Relaxed structures from a DFT study of these cases:
- TiBr4 adsorbed on a full inhibitor layer of (dimethylamino)trimethylsilane (bound by SiMe3(NMe2) → SiC5H14N* + ½ H2; 1.9 per nm²) on bare Ru(0001)
- the reaction [C5H14NSi]* + TiBr4 → Br* + [C5H14NSi]TiBr3* at a full inhibitor layer of (dimethylamino)trimethylsilane (bound by SiMe3(NMe2) → SiC5H14N* + ½ H2; 1.9 per nm²) on bare Ru(0001)
- the reaction TiBr4 → TiBr4* (between the inhibitors) at a full inhibitor layer of (dimethylamino)trimethylsilane (bound by SiMe3(NMe2) → SiC5H14N* + ½ H2; 1.9 per nm²) on bare Ru(0001)
- the reaction TiBr4 → TiBr3* + Br* at a full inhibitor layer of (dimethylamino)trimethylsilane (bound by SiMe3(NMe2) → SiC5H14N* + ½ H2; 1.9 per nm²) on bare Ru(0001)
- TiBr4 adsorbed on a full inhibitor layer of (dimethylamino)trimethylsilane (bound by SiMe3(NMe2) → SiC5H14N* + ½ H2; 1.9 per nm²), less one molecule per cell, on bare Ru(0001)
- the reaction TiBr4 → TiBr3* + Br* at a full inhibitor layer of (dimethylamino)trimethylsilane (bound by SiMe3(NMe2) → SiC5H14N* + ½ H2; 1.9 per nm²), less one molecule per cell, on bare Ru(0001)

They can include metastable forms and reference structures, such as a clean host or a free molecule. Learned potentials proposed many of the starting structures, and made any amorphous part.

A slab (Br4C15H42N3Ru100Si3Ti), relaxed in r2SCAN+rVV10 with the first 50 atoms held:
168
Lattice="13.485 0 0 -6.7425 11.6784 0 0 0 27.5" pbc="T T F"
Ru 0 1.557 6
Ru 2.697 1.557 6
Ru 5.394 1.557 6
Ru 8.091 1.557 6
Ru 10.788 1.557 6
Ru -1.349 3.893 6
Ru 1.348 3.893 6
Ru 4.045 3.893 6
Ru 6.742 3.893 6
Ru 9.439 3.893 6
Ru -2.697 6.229 6
Ru 0 6.229 6
Ru 2.697 6.229 6
Ru 5.394 6.229 6
Ru 8.091 6.229 6
Ru -4.046 8.564 6
Ru -1.349 8.564 6
Ru 1.348 8.564 6
Ru 4.045 8.564 6
Ru 6.742 8.564 6
Ru -5.394 10.9 6
Ru -2.697 10.9 6
Ru 0 10.9 6
Ru 2.697 10.9 6
Ru 5.394 10.9 6
Ru 1.348 0.779 8.126
Ru 4.045 0.779 8.126
Ru 6.742 0.779 8.126
Ru 9.439 0.779 8.126
Ru 12.136 0.779 8.126
Ru 0 3.114 8.126
Ru 2.697 3.114 8.126
Ru 5.394 3.114 8.126
Ru 8.091 3.114 8.126
Ru 10.788 3.114 8.126
Ru -1.349 5.45 8.126
Ru 1.348 5.45 8.126
Ru 4.045 5.45 8.126
Ru 6.742 5.45 8.126
Ru 9.439 5.45 8.126
Ru -2.697 7.786 8.126
Ru 0 7.786 8.126
Ru 2.697 7.786 8.126
Ru 5.394 7.786 8.126
Ru 8.091 7.786 8.126
Ru -4.046 10.121 8.126
Ru -1.349 10.121 8.126
Ru 1.348 10.121 8.126
Ru 4.045 10.121 8.126
Ru 6.742 10.121 8.126
Ru 0.002 1.568 10.247
Ru 2.694 1.563 10.249
Ru 4.052 3.902 10.25
Ru 8.079 6.226 10.247
Ru -1.343 8.562 10.25
Ru 4.035 8.566 10.248
Ru 0.01 10.891 10.248
Ru 5.397 1.564 10.256
Ru 8.09 1.563 10.253
Ru 10.783 1.553 10.252
Ru -1.336 3.891 10.256
Ru 1.344 3.89 10.26
Ru 6.739 3.903 10.255
Ru 9.444 3.891 10.252
Ru -2.694 6.223 10.257
Ru 0.003 6.219 10.25
Ru 2.696 6.228 10.258
Ru 5.399 6.224 10.26
Ru -4.058 8.555 10.253
Ru 1.347 8.571 10.261
Ru 6.738 8.561 10.25
Ru -5.396 10.914 10.253
Ru -2.684 10.894 10.253
Ru 2.689 10.891 10.256
Ru 5.387 10.9 10.257
Ru 1.345 0.746 12.328
Ru 4.059 0.797 12.282
Ru 6.732 0.817 12.278
Ru 9.459 0.791 12.29
Ru 12.108 0.751 12.277
Ru 2.73 3.128 12.311
Ru 5.397 3.097 12.29
Ru 8.098 3.09 12.291
Ru 10.768 3.122 12.29
Ru 9.48 5.438 12.277
Ru -1.364 5.455 12.29
Ru 1.374 5.467 12.291
Ru 4.017 5.462 12.291
Ru -2.686 7.765 12.283
Ru 0.002 7.751 12.312
Ru 2.704 7.755 12.289
Ru 5.367 7.802 12.31
Ru 8.123 7.796 12.33
Ru -4.045 10.121 12.279
Ru -1.373 10.141 12.329
Ru 4.061 10.129 12.29
Ru 6.721 10.122 12.284
Ru -0.007 3.102 12.39
Ru 6.758 5.446 12.391
Ru 1.345 10.135 12.391
C 1.306 0.318 14.422
C 8.516 7.964 14.424
C -1.712 10.387 14.425
H 2.985 3.545 14.472
H 0.239 7.316 14.461
H 4.88 7.808 14.472
H 9.108 0.458 14.618
H 11.234 2.978 14.613
H 7.984 3.558 14.614
H 7.333 0.622 14.73
H 11.978 1.357 14.722
N -0.125 2.979 14.656
H 9.017 5.012 14.723
N 6.922 5.4 14.656
H -3.988 7.561 14.719
N 1.305 10.294 14.656
H -6.273 11.344 14.719
H -1.855 11.437 14.723
H -5 9.01 14.768
H -2.601 9.835 14.769
H -4.512 11.506 14.765
H 5.621 3.75 14.857
H 0.865 4.835 14.922
H -0.906 4.929 14.858
H 4.819 5.332 14.923
H 2.419 8.508 14.916
H 3.385 9.995 14.854
C 8.194 0.028 15.063
C 12.063 2.399 15.059
C 8.072 4.565 15.059
C -0.058 4.339 15.231
C 5.71 4.778 15.231
C 2.451 9.555 15.227
Si 1.201 1.92 15.337
Si 7.177 7.077 15.338
C -0.212 7.807 15.346
Si -0.273 9.672 15.336
C 2.785 2.906 15.354
H -1.225 7.406 15.449
C 5.533 7.959 15.353
H 5.693 9.036 15.449
H 3.639 2.229 15.455
H 11.934 2.429 16.146
H 8.11 4.439 16.147
H 8.286 0.12 16.151
H 2.791 3.589 16.21
H 0.38 7.456 16.198
H 4.938 7.626 16.211
H -0.118 4.311 16.328
H 5.764 4.739 16.327
H 2.459 9.617 16.324
C 0.775 1.601 17.137
C 7.663 6.868 17.14
C -0.335 10.192 17.139
H -0.058 0.906 17.255
H 8.68 6.489 17.259
H -0.521 11.26 17.262
H 1.649 1.145 17.614
H 7.624 7.852 17.615
H -1.165 9.66 17.615
H 0.537 2.507 17.701
H 6.993 6.212 17.703
H 0.57 9.943 17.701
Br 10.51 0.383 18.072
Br 7.222 2.377 18.061
Br 10.593 4.227 18.065
Ti 9.439 2.33 18.888
Br 9.434 2.335 21.225

A slab (Br4C15H42N3Ru100Si3Ti), relaxed in r2SCAN+rVV10 with the first 50 atoms held:
168
Lattice="13.485 0 0 -6.7425 11.6784 0 0 0 27.5" pbc="T T F"
Ru 0 1.557 6
Ru 2.697 1.557 6
Ru 5.394 1.557 6
Ru 8.091 1.557 6
Ru 10.788 1.557 6
Ru -1.349 3.893 6
Ru 1.348 3.893 6
Ru 4.045 3.893 6
Ru 6.742 3.893 6
Ru 9.439 3.893 6
Ru -2.697 6.229 6
Ru 0 6.229 6
Ru 2.697 6.229 6
Ru 5.394 6.229 6
Ru 8.091 6.229 6
Ru -4.046 8.564 6
Ru -1.349 8.564 6
Ru 1.348 8.564 6
Ru 4.045 8.564 6
Ru 6.742 8.564 6
Ru -5.394 10.9 6
Ru -2.697 10.9 6
Ru 0 10.9 6
Ru 2.697 10.9 6
Ru 5.394 10.9 6
Ru 1.348 0.779 8.126
Ru 4.045 0.779 8.126
Ru 6.742 0.779 8.126
Ru 9.439 0.779 8.126
Ru 12.136 0.779 8.126
Ru 0 3.114 8.126
Ru 2.697 3.114 8.126
Ru 5.394 3.114 8.126
Ru 8.091 3.114 8.126
Ru 10.788 3.114 8.126
Ru -1.349 5.45 8.126
Ru 1.348 5.45 8.126
Ru 4.045 5.45 8.126
Ru 6.742 5.45 8.126
Ru 9.439 5.45 8.126
Ru -2.697 7.786 8.126
Ru 0 7.786 8.126
Ru 2.697 7.786 8.126
Ru 5.394 7.786 8.126
Ru 8.091 7.786 8.126
Ru -4.046 10.121 8.126
Ru -1.349 10.121 8.126
Ru 1.348 10.121 8.126
Ru 4.045 10.121 8.126
Ru 6.742 10.121 8.126
Ru 0.002 1.564 10.236
Ru 0.002 6.23 10.236
Ru 8.083 6.222 10.25
Ru -4.043 8.547 10.218
Ru -1.338 8.558 10.225
Ru 4.032 8.566 10.237
Ru 6.757 8.56 10.223
Ru -5.398 10.9 10.246
Ru -2.709 10.9 10.235
Ru 2.684 1.565 10.253
Ru 5.403 1.567 10.256
Ru 8.093 1.558 10.252
Ru 10.788 1.558 10.255
Ru -1.34 3.899 10.251
Ru 1.342 3.88 10.261
Ru 4.047 3.894 10.259
Ru 6.733 3.903 10.26
Ru 9.435 3.897 10.256
Ru -2.689 6.225 10.255
Ru 2.695 6.231 10.255
Ru 5.4 6.22 10.26
Ru 1.35 8.566 10.255
Ru 0.014 10.906 10.252
Ru 2.693 10.903 10.251
Ru 5.404 10.911 10.266
Ru 12.136 0.745 12.287
Ru 4.055 0.773 12.322
Ru 6.747 0.809 12.285
Ru 9.458 0.804 12.288
Ru 5.39 3.101 12.297
Ru 8.091 3.094 12.293
Ru 10.752 3.135 12.294
Ru 2.71 3.161 12.317
Ru -1.37 5.469 12.287
Ru 1.365 5.471 12.284
Ru 4.013 5.458 12.294
Ru 9.466 5.468 12.279
Ru -2.69 7.791 12.301
Ru 2.7 7.751 12.285
Ru 5.383 7.804 12.297
Ru 8.076 7.802 12.337
Ru -1.338 10.1 12.283
Ru 6.717 10.099 12.33
Ru -4.043 10.181 12.309
Ru 4.051 10.156 12.28
Ru -0.052 3.135 12.383
Ru 6.763 5.43 12.395
Ru -0.022 7.809 12.354
Ru 1.392 10.129 12.386
Ru 1.385 0.787 12.518
C -4.028 11.534 13.835
C 6.779 8.351 14
H 3.681 0.495 14.107
H 5.648 8.085 14.146
C -1.024 8.701 14.07
H -1.427 9.79 14.151
H 6.834 9.382 14.434
H -1.863 8.121 14.506
H 11.626 1.638 14.642
Si 0.99 1.783 14.647
N -0.31 3.091 14.565
H 11.069 3.341 14.591
H 8.658 0.55 14.74
N 6.851 5.461 14.693
N 1.494 10.154 14.679
H 3.568 10.572 14.721
H 6.931 0.152 14.842
H 2.905 3.452 14.84
H 5.234 4.113 14.83
H 8.804 4.624 14.841
H 3.161 8.841 14.82
H -4.234 11.143 14.836
H 7.474 3.445 14.853
H 0.931 4.765 14.886
H -0.809 5.108 14.909
H 4.762 5.821 14.902
H -3.651 6.678 14.925
C 11.844 2.653 14.989
H 1.801 6.921 15.127
C 2.863 9.839 15.146
C -0.038 4.38 15.204
C 7.792 4.437 15.205
C 5.516 5.095 15.224
C 1.19 11.521 15.163
Si 7.388 7.114 15.267
Si 0.313 8.93 15.349
C 2.445 2.675 15.468
H 12.983 0.007 15.657
H 3.232 1.958 15.71
C 9.204 7.158 15.678
H -3.982 8.21 15.732
C 1.219 7.407 15.913
C 0.335 0.622 15.994
H 11.751 2.672 16.082
H 2.935 9.906 16.24
H -0.053 4.282 16.299
H 7.797 4.422 16.302
H 5.527 5.038 16.32
H 0.473 6.695 16.277
H -5.615 11.63 16.334
H 1.252 11.581 16.254
H 2.129 3.154 16.4
H 9.389 6.694 16.651
H -1.071 10.547 16.684
H 1.874 7.645 16.755
H 5.413 7.557 16.757
H 0.004 1.196 16.865
C 6.496 7.479 16.877
C -0.472 9.657 16.888
H 6.855 8.44 17.256
H -1.138 8.902 17.32
H 6.701 6.73 17.647
H 0.262 9.917 17.655
Br 10.504 0.465 18.063
Br 7.019 2.082 18.101
Br 10.208 4.27 18.196
Ti 9.226 2.247 18.937
Br 9.215 2.163 21.272

A slab (Br4C15H42N3Ru100Si3Ti, net moment 0.6 μB), relaxed in r2SCAN+rVV10 with the first 50 atoms held:
168
Lattice="13.485 0 0 -6.7425 11.6784 0 0 0 27.5" pbc="T T F"
Ru 0 1.557 6
Ru 2.697 1.557 6
Ru 5.394 1.557 6
Ru 8.091 1.557 6
Ru 10.788 1.557 6
Ru -1.349 3.893 6
Ru 1.348 3.893 6
Ru 4.045 3.893 6
Ru 6.742 3.893 6
Ru 9.439 3.893 6
Ru -2.697 6.229 6
Ru 0 6.229 6
Ru 2.697 6.229 6
Ru 5.394 6.229 6
Ru 8.091 6.229 6
Ru -4.046 8.564 6
Ru -1.349 8.564 6
Ru 1.348 8.564 6
Ru 4.045 8.564 6
Ru 6.742 8.564 6
Ru -5.394 10.9 6
Ru -2.697 10.9 6
Ru 0 10.9 6
Ru 2.697 10.9 6
Ru 5.394 10.9 6
Ru 1.348 0.779 8.126
Ru 4.045 0.779 8.126
Ru 6.742 0.779 8.126
Ru 9.439 0.779 8.126
Ru 12.136 0.779 8.126
Ru 0 3.114 8.126
Ru 2.697 3.114 8.126
Ru 5.394 3.114 8.126
Ru 8.091 3.114 8.126
Ru 10.788 3.114 8.126
Ru -1.349 5.45 8.126
Ru 1.348 5.45 8.126
Ru 4.045 5.45 8.126
Ru 6.742 5.45 8.126
Ru 9.439 5.45 8.126
Ru -2.697 7.786 8.126
Ru 0 7.786 8.126
Ru 2.697 7.786 8.126
Ru 5.394 7.786 8.126
Ru 8.091 7.786 8.126
Ru -4.046 10.121 8.126
Ru -1.349 10.121 8.126
Ru 1.348 10.121 8.126
Ru 4.045 10.121 8.126
Ru 6.742 10.121 8.126
Ru 0.002 1.568 10.247
Ru 2.695 1.563 10.249
Ru 8.079 6.226 10.247
Ru -1.343 8.561 10.25
Ru 4.035 8.567 10.249
Ru 0.01 10.891 10.248
Ru 5.397 1.564 10.257
Ru 8.09 1.563 10.253
Ru 10.783 1.554 10.253
Ru -1.336 3.891 10.256
Ru 1.344 3.889 10.26
Ru 4.053 3.902 10.25
Ru 6.739 3.903 10.255
Ru 9.444 3.891 10.253
Ru -2.693 6.223 10.257
Ru 0.003 6.219 10.251
Ru 2.696 6.228 10.258
Ru 5.399 6.225 10.261
Ru -4.057 8.555 10.253
Ru 1.347 8.571 10.261
Ru 6.738 8.561 10.25
Ru -5.396 10.914 10.252
Ru -2.683 10.894 10.253
Ru 2.689 10.891 10.256
Ru 5.386 10.9 10.258
Ru 1.345 0.746 12.326
Ru 4.06 0.796 12.282
Ru 6.732 0.817 12.279
Ru 9.458 0.792 12.29
Ru 12.109 0.751 12.277
Ru 2.73 3.129 12.312
Ru 5.398 3.097 12.29
Ru 8.098 3.09 12.291
Ru 10.768 3.122 12.29
Ru 9.479 5.438 12.277
Ru -1.364 5.455 12.29
Ru 1.374 5.466 12.291
Ru 4.017 5.463 12.292
Ru -2.687 7.765 12.284
Ru 0.003 7.751 12.313
Ru 2.704 7.756 12.29
Ru 5.366 7.801 12.311
Ru 8.123 7.796 12.328
Ru -4.045 10.121 12.278
Ru -1.373 10.141 12.328
Ru 4.06 10.129 12.291
Ru 6.722 10.124 12.284
Ru -0.006 3.102 12.389
Ru 6.759 5.447 12.389
Ru 1.344 10.135 12.39
C 1.308 0.313 14.417
H 0.24 7.315 14.449
C 8.519 7.966 14.42
C -1.717 10.387 14.421
H 2.989 3.544 14.458
H 4.88 7.811 14.459
H 9.098 0.466 14.615
N -0.122 2.974 14.646
H 11.236 2.969 14.61
H 7.988 3.56 14.61
N 6.924 5.402 14.648
N 1.3 10.297 14.648
H 7.32 0.623 14.714
H 11.986 1.348 14.705
H 9.02 5.017 14.712
H -3.985 7.563 14.718
H -6.27 11.34 14.717
H -1.86 11.437 14.722
H -4.998 9.012 14.765
H -2.605 9.833 14.766
H -4.51 11.502 14.76
H 5.627 3.749 14.854
H 0.863 4.833 14.92
H -0.909 4.922 14.857
H 4.821 5.33 14.918
H 2.421 8.516 14.915
H 3.382 10.008 14.854
C 12.068 2.389 15.048
C 8.182 0.033 15.054
C 8.076 4.57 15.051
C -0.06 4.334 15.227
C 5.713 4.779 15.226
C 2.449 9.565 15.225
Si 1.204 1.918 15.332
C 2.789 2.903 15.34
Si 7.178 7.078 15.334
C -0.212 7.807 15.334
C 5.534 7.961 15.341
Si -0.276 9.672 15.333
H 3.643 2.228 15.442
H -1.224 7.404 15.438
H 5.693 9.038 15.44
H 8.266 0.13 16.141
H 11.939 2.41 16.135
H 8.117 4.445 16.138
H 2.795 3.589 16.194
H 0.381 7.455 16.185
H 4.937 7.627 16.197
H -0.119 4.302 16.323
H 5.77 4.74 16.322
H 2.454 9.63 16.321
C 0.783 1.599 17.131
C 7.663 6.872 17.134
C -0.34 10.187 17.134
H -0.05 0.904 17.251
H 8.679 6.492 17.255
H -0.522 11.256 17.261
H 1.658 1.144 17.605
H 7.624 7.857 17.608
H -1.171 9.656 17.607
H 0.546 2.504 17.696
H 6.993 6.217 17.698
H 0.564 9.935 17.697
Br 10.527 0.401 18
Br 7.178 2.385 18.024
Br 10.604 4.23 17.998
Ti 9.421 2.339 18.847
Br 9.328 2.343 21.192

A slab (Br4C15H42N3Ru100Si3Ti), relaxed in r2SCAN+rVV10 with the first 50 atoms held:
168
Lattice="13.485 0 0 -6.7425 11.6784 0 0 0 27.5" pbc="T T F"
Ru 0 1.557 6
Ru 2.697 1.557 6
Ru 5.394 1.557 6
Ru 8.091 1.557 6
Ru 10.788 1.557 6
Ru -1.349 3.893 6
Ru 1.348 3.893 6
Ru 4.045 3.893 6
Ru 6.742 3.893 6
Ru 9.439 3.893 6
Ru -2.697 6.229 6
Ru 0 6.229 6
Ru 2.697 6.229 6
Ru 5.394 6.229 6
Ru 8.091 6.229 6
Ru -4.046 8.564 6
Ru -1.349 8.564 6
Ru 1.348 8.564 6
Ru 4.045 8.564 6
Ru 6.742 8.564 6
Ru -5.394 10.9 6
Ru -2.697 10.9 6
Ru 0 10.9 6
Ru 2.697 10.9 6
Ru 5.394 10.9 6
Ru 1.348 0.779 8.126
Ru 4.045 0.779 8.126
Ru 6.742 0.779 8.126
Ru 9.439 0.779 8.126
Ru 12.136 0.779 8.126
Ru 0 3.114 8.126
Ru 2.697 3.114 8.126
Ru 5.394 3.114 8.126
Ru 8.091 3.114 8.126
Ru 10.788 3.114 8.126
Ru -1.349 5.45 8.126
Ru 1.348 5.45 8.126
Ru 4.045 5.45 8.126
Ru 6.742 5.45 8.126
Ru 9.439 5.45 8.126
Ru -2.697 7.786 8.126
Ru 0 7.786 8.126
Ru 2.697 7.786 8.126
Ru 5.394 7.786 8.126
Ru 8.091 7.786 8.126
Ru -4.046 10.121 8.126
Ru -1.349 10.121 8.126
Ru 1.348 10.121 8.126
Ru 4.045 10.121 8.126
Ru 6.742 10.121 8.126
Ru 5.396 1.547 10.212
Ru 2.698 1.564 10.231
Ru 6.733 3.893 10.246
Ru 5.393 6.22 10.245
Ru 8.096 6.235 10.208
Ru -4.062 8.564 10.219
Ru 4.041 8.565 10.24
Ru 0.008 1.568 10.252
Ru 8.079 1.552 10.263
Ru 10.784 1.56 10.251
Ru -1.338 3.892 10.257
Ru 1.352 3.884 10.256
Ru 4.055 3.901 10.274
Ru 9.436 3.898 10.259
Ru -2.693 6.224 10.26
Ru 0.002 6.22 10.255
Ru 2.688 6.229 10.252
Ru -1.346 8.569 10.261
Ru 1.348 8.576 10.265
Ru 6.742 8.557 10.254
Ru -5.386 10.915 10.255
Ru -2.693 10.894 10.259
Ru 0.012 10.882 10.269
Ru 2.701 10.898 10.251
Ru 5.389 10.896 10.25
Ru 1.303 0.779 12.34
Ru 4.027 0.775 12.287
Ru 6.717 0.782 12.286
Ru 9.452 0.785 12.281
Ru 12.149 0.754 12.29
Ru 2.669 3.092 12.284
Ru 8.126 3.12 12.317
Ru 10.794 3.115 12.28
Ru 9.442 5.417 12.323
Ru -1.329 5.476 12.278
Ru 1.33 5.459 12.286
Ru 6.733 5.534 12.317
Ru 0.005 7.75 12.293
Ru -2.716 7.768 12.297
Ru 2.688 7.778 12.271
Ru 5.422 7.797 12.287
Ru -4.038 10.095 12.303
Ru 4.066 10.091 12.286
Ru 6.741 10.124 12.286
Ru -0.005 3.147 12.411
Ru 5.35 3.112 12.41
Ru 4.017 5.472 12.36
Ru 8.091 7.793 12.365
Ru -1.308 10.08 12.367
Ru 1.416 10.14 12.396
C -4.237 8.499 14.011
C 0.093 0.293 14.072
H -3.971 9.626 14.138
H 12.431 0.449 14.163
H -3.235 7.973 14.176
H 9.597 0.532 14.417
Br 5.405 1.542 14.39
Ti 6.004 4.512 14.369
C -1.201 9.872 14.52
H 3.917 10.125 14.541
H 6.944 10.959 14.513
Br 8.65 4.288 14.565
H 11.287 2.349 14.656
N -0.217 3.136 14.709
H -2.066 4.13 14.652
N 1.813 10.373 14.672
H 3.009 8.612 14.812
H -1.763 8.974 14.797
H 7.87 0.702 14.878
H 2.806 2.578 14.93
H -0.103 5.223 14.942
Br 3.865 5.81 14.89
H 0.928 7.323 14.875
H -1.787 10.716 14.896
C 8.766 0.108 15.029
H 1.461 4.4 15.044
C -1.647 3.205 15.065
H 6.212 8.817 15.1
C 3.047 9.671 15.061
Si 0.549 1.611 15.326
C 0.41 4.331 15.315
H -2.428 6.785 15.486
Si 0.343 9.672 15.498
C 2.326 1.973 15.705
H 2.896 1.047 15.786
H 6.309 7.197 15.764
C 0.712 7.867 15.803
Si 8.537 8.302 15.774
C 6.677 8.217 15.889
H 9.093 0.209 16.072
H 3.246 9.779 16.139
H -1.797 3.226 16.152
H -4.796 10.75 16.222
H -0.172 7.409 16.253
H 0.32 4.312 16.411
C -2.851 6.62 16.481
N 9.211 6.887 16.51
H 1.551 7.712 16.486
H 2.417 2.509 16.655
H -2.668 5.569 16.735
C -4.395 9.848 16.691
H -3.306 9.945 16.698
H 12.166 0.837 16.819
C -0.284 1.161 16.949
Br 6.128 3.973 16.852
H 6.325 8.585 16.857
H -0.065 11.575 17.081
H -2.287 7.233 17.206
C 0.199 10.518 17.165
H 0.265 0.334 17.409
H -0.274 1.989 17.664
H -4.743 9.83 17.728
H -0.599 10.028 17.731
C 8.636 6.454 17.776
H 7.56 6.621 17.795
H 1.111 10.44 17.764
H 8.79 5.378 17.908
H 9.09 6.972 18.636

A slab (Br4C15H42N3Ru100Si3Ti), relaxed in r2SCAN+rVV10 with the first 50 atoms held:
168
Lattice="13.485 0 0 -6.7425 11.6784 0 0 0 27.5" pbc="T T F"
Ru 0 1.557 6
Ru 2.697 1.557 6
Ru 5.394 1.557 6
Ru 8.091 1.557 6
Ru 10.788 1.557 6
Ru -1.349 3.893 6
Ru 1.348 3.893 6
Ru 4.045 3.893 6
Ru 6.742 3.893 6
Ru 9.439 3.893 6
Ru -2.697 6.229 6
Ru 0 6.229 6
Ru 2.697 6.229 6
Ru 5.394 6.229 6
Ru 8.091 6.229 6
Ru -4.046 8.564 6
Ru -1.349 8.564 6
Ru 1.348 8.564 6
Ru 4.045 8.564 6
Ru 6.742 8.564 6
Ru -5.394 10.9 6
Ru -2.697 10.9 6
Ru 0 10.9 6
Ru 2.697 10.9 6
Ru 5.394 10.9 6
Ru 1.348 0.779 8.126
Ru 4.045 0.779 8.126
Ru 6.742 0.779 8.126
Ru 9.439 0.779 8.126
Ru 12.136 0.779 8.126
Ru 0 3.114 8.126
Ru 2.697 3.114 8.126
Ru 5.394 3.114 8.126
Ru 8.091 3.114 8.126
Ru 10.788 3.114 8.126
Ru -1.349 5.45 8.126
Ru 1.348 5.45 8.126
Ru 4.045 5.45 8.126
Ru 6.742 5.45 8.126
Ru 9.439 5.45 8.126
Ru -2.697 7.786 8.126
Ru 0 7.786 8.126
Ru 2.697 7.786 8.126
Ru 5.394 7.786 8.126
Ru 8.091 7.786 8.126
Ru -4.046 10.121 8.126
Ru -1.349 10.121 8.126
Ru 1.348 10.121 8.126
Ru 4.045 10.121 8.126
Ru 6.742 10.121 8.126
Ru -0.001 1.567 10.236
Ru 2.699 1.56 10.212
Ru 8.081 1.561 10.246
Ru 1.349 3.896 10.246
Ru -2.695 6.224 10.241
Ru 5.397 6.236 10.228
Ru 8.083 6.242 10.247
Ru -4.051 8.552 10.248
Ru 1.356 8.553 10.249
Ru -2.686 10.882 10.245
Ru -0.01 10.892 10.228
Ru 2.697 10.89 10.245
Ru 5.394 1.563 10.261
Ru 10.796 1.572 10.254
Ru -1.352 3.888 10.266
Ru 4.034 3.897 10.251
Ru 6.74 3.899 10.261
Ru 9.448 3.889 10.267
Ru -0.006 6.225 10.254
Ru 2.703 6.217 10.257
Ru -1.343 8.567 10.254
Ru 4.055 8.553 10.277
Ru 6.738 8.565 10.263
Ru -5.404 10.891 10.251
Ru 5.399 10.91 10.265
Ru 6.741 0.742 12.302
Ru 1.348 0.771 12.3
Ru 4.025 0.771 12.277
Ru 9.463 0.774 12.281
Ru 12.079 0.784 12.336
Ru 0 3.086 12.297
Ru 2.638 3.072 12.35
Ru 5.42 3.114 12.343
Ru 8.086 3.14 12.276
Ru 6.76 5.448 12.273
Ru -1.364 5.47 12.284
Ru 4.045 5.477 12.319
Ru 9.437 5.466 12.267
Ru -2.673 7.791 12.283
Ru 0.002 7.759 12.283
Ru 2.715 7.776 12.294
Ru -4.017 10.118 12.283
Ru 1.345 10.104 12.311
Ru 4.05 10.117 12.284
Ru 6.726 10.127 12.312
Ru 10.768 3.169 12.413
Ru 1.344 5.459 12.36
Ru 5.395 7.771 12.42
Ru 8.117 7.787 12.352
Ru -1.288 10.109 12.362
C -0.065 10.715 14.038
C 10.854 0.404 14.086
H 1.06 10.413 14.134
H 9.716 0.601 14.173
H 6.693 0.144 14.298
Ti 3.292 3.91 14.391
Br -3.954 11.652 14.355
C 8.422 7.801 14.479
H 6.593 10.787 14.504
H 4.193 11.081 14.539
H 0.187 2.62 14.731
N 10.586 3.24 14.712
H 8.68 4.154 14.676
H 4.678 5.703 14.661
N 5.455 7.632 14.745
H -4.246 8.484 14.74
H 8.638 2.385 14.789
Br 5.673 2.947 14.84
H 6.436 5.749 14.821
H 8.713 6.807 14.845
H -2.776 5.341 14.894
Br 1.428 5.629 14.925
H 3.36 7.637 14.938
H -1.212 4.512 14.966
H -0.742 7.572 15.009
H 4.101 9.236 15.037
C 9.17 3.28 15.126
H -2.333 8.315 15.097
C 5.51 6.227 15.163
Si 11.393 1.725 15.299
C -2.256 4.452 15.269
C 4.22 8.194 15.322
Si 6.957 8.403 15.41
C 6.684 10.239 15.458
C -0.306 2.105 15.566
C -1.364 8.258 15.594
H 0.272 1.197 15.736
Si -0.514 9.91 15.728
H 1.697 8.846 15.947
H 5.782 10.454 16.038
H -5.958 10.686 15.99
H 9.072 3.354 16.216
H 5.413 6.108 16.249
H -0.181 2.738 16.448
H -2.309 4.458 16.367
H 4.216 8.109 16.418
C 1.16 9.602 16.525
H -1.501 7.819 16.588
H 1.786 10.499 16.566
Br 2.81 2.949 16.667
N -1.455 10.969 16.698
H 6.818 0.731 16.783
H -3.187 9.784 16.813
H 9.619 1.006 16.933
C 10.676 1.279 16.979
C 7.091 7.922 17.224
C 5.918 0.436 17.328
H 5.239 1.295 17.333
C -2.703 10.609 17.339
H -3.392 11.462 17.337
H 11.219 0.415 17.376
H 7.34 6.87 17.373
H 1.042 9.225 17.544
H 10.787 2.087 17.707
H 7.904 8.511 17.662
H 6.19 8.145 17.801
H 6.208 0.221 18.369
H -2.553 10.306 18.387
